Simulation summary

monoclinic CuNiSc2 in P2_1/m was studied in r2SCAN meta-GGA, where its shear modulus μ equals 31 GPa and its Young's modulus E equals 85 GPa.